DFT results

AM05 predicts that Ir2PdIn2Ga (I4mm, no. 107) (remark: doubtful: it includes the strain energy of another functional's geometry) has a formation energy of -0.28 eV per atom.
r²SCAN+SOC gives Y2ScIn3Se6 (C2/m, no. 12) a formation energy of -1.46 eV per atom.
LDA gives CdTiN2 (R-3m, no. 166) a formation energy of -1.08 eV per atom.
RPA@r²SCAN gives Pt5Ag (P4/mmm, no. 123) a formation energy of 0.00 eV per atom.
HSE06 predicts that Pt3Rh (P-6m2, no. 187) (remark: doubtful: it includes the strain energy of another functional's geometry) has a formation energy of 0.05 eV per atom.
SevenNet-0 (machine-learned potential) gives WCu2Ni (I4/mmm, no. 139) a formation energy of 0.18 eV per atom.
HSE06 predicts that HfSiCSn (P3m1, no. 156) has a formation energy of 0.55 eV per atom.
MS-B86bl gives K2HfWO6 (Fm-3m, no. 225) a formation energy of -2.40 eV per atom.